With r²SCAN+rVV10, we obtain for ordered ZrBr<sub>1.5</sub>Cl<sub>1.5</sub> (P-62m) (absolute temperature 300 K) a median mean free path (MFP) of heat-conducting phonons of 14 nm, a κ-weighted median phonon speed of 3.0 km/s and a median relaxation time τ of the heat carriers of 4.3 ps.
With r²SCAN+rVV10, we obtain for Ba1 Mn1 S3 Sr1 (Pnma) (absolute temperature 600 K) a median mean free path (MFP) of heat-conducting phonons of 16 nm, a κ-weighted median phonon speed of 2.4 km/s and a median relaxation time τ of the heat carriers of 5.8 ps.
With r²SCAN+rVV10 and r²SCAN, we obtain for ordered Mg<sub>0.5</sub>Zn<sub>0.5</sub>Se (I-42d) a conduction-band Fröhlich electron–phonon coupling constant of 0.547, an electron polaron binding energy of 20 meV, an effective mass of the electron polaron of 0.19 m0, a hole Fröhlich coupling constant of 1.29, a polaronic binding energy of a hole of 47 meV and a hole polaron effective mass of 1.2 m0.
Calculations on K6 Mg1 O4 (P6<sub>3</sub>mc) with DFT-r2SCAN yield a mass-specific isochoric heat capacity at 298 K of 0.766 kJ/(kg K).
With DFT-r2SCAN, we obtain for Ca2 La1 Nb1 O6 (R3) (absolute temperature 300 K) an ω at 50% κ<sub>ph</sub> accumulation (100 nm grains) of 58 cm^-1 and an ω at 90% κ<sub>ph</sub> accumulation (100 nm grains) of 222 cm^-1.
With DFT-r2SCAN, we obtain for Na2 O2 Pt1 (Immm) an average phonon frequency of the Na atoms of 208 cm^-1, an average phonon frequency of the Pt atoms of 144 cm^-1 and an average phonon frequency of the O atoms of 446 cm^-1.
Calculations on Mn4 Rh1 S8 (C2/m) (absolute temperature 300 K) with DFT-r2SCAN yield a 100 × F<sub>cubic</sub>/F<sub>harmonic</sub> at classical thermal displacements of 18, a % of heat-carrying phonon scattering from 4ph processes of 4 and a Wigner coherence term as a percentage of total κ<sub>L</sub> of 4.
With DFT-r2SCAN, we obtain for Mg3CdSe4 (P-43m) (remark: signs depend on the cell's orientation) a nonlinear optical coefficient d<sub>14</sub> of 7.18 pm/V.
Calculations on chalcopyrite ZnGeAs<sub>2</sub> (I-42d) with DFT-r2SCAN yield a conduction-band Fröhlich electron–phonon coupling constant of 0.032, an electron polaron binding energy of 1.1 meV, an effective mass of the electron polaron of 0.044 m0, a hole Fröhlich coupling constant of 0.074, a polaronic binding energy of a hole of 2.4 meV and an averaged LO-phonon energy E<sub>LO</sub> of 33 meV.
With HSE06 with spin–orbit coupling, we obtain for n-type conduction in Ca1 O5 Ti2 (C2) an absolute Seebeck coefficient S(T = 300 K) at doping level N = 1e+18 cm⁻³ of -520 μV/K, an absolute Seebeck coefficient S(T = 300 K) at doping level N = 1e+19 cm⁻³ of -324 μV/K, an absolute Seebeck coefficient S(T = 300 K) at doping level N = 1e+20 cm⁻³ of -146 μV/K and an absolute Seebeck coefficient S(T = 300 K) at doping level N = 1e+21 cm⁻³ of -42 μV/K.
Calculations on holes in Cl1 Ga4 La3 (I4/mcm) with r²SCAN with spin–orbit coupling (remark: The undoped crystal's own electrons and holes change the coefficient by 10 μV/K or more up to 10²¹ per cm³ at 300 K, up to 10²¹ at 600 K and up to 10²¹ at 900 K, and the second set's often at heavier doping and lower temperature too. Those values, of which some even have their sign reversed, hang on the overlap, and on giving electrons and holes the same relaxation time. r2SCAN can close a real gap. HSE06 gives these bands no gap) yield an absolute Seebeck coefficient S(T = 600 K) at doping level N = 1e+18 cm⁻³ of -2 μV/K, an absolute Seebeck coefficient S(T = 600 K) at doping level N = 1e+19 cm⁻³ of -2 μV/K, an absolute Seebeck coefficient S(T = 600 K) at doping level N = 1e+20 cm⁻³ of -2 μV/K and an absolute Seebeck coefficient S(T = 600 K) at doping level N = 1e+21 cm⁻³ of -3 μV/K.
Calculations on C2 F5 La1 N4 Sr3 (Cm) with DFT-r2SCAN (remark: signs depend on the cell's orientation) yield a nonlinear optical coefficient d<sub>12</sub> of 1.87 pm/V, a nonlinear optical coefficient d<sub>32</sub> of 1.66 pm/V, a nonlinear optical coefficient d<sub>33</sub> of -0.97 pm/V, a nonlinear optical coefficient d<sub>13</sub> of -0.70 pm/V, a nonlinear optical coefficient d<sub>11</sub> of 0.57 pm/V and a nonlinear optical coefficient d<sub>31</sub> of 0.41 pm/V.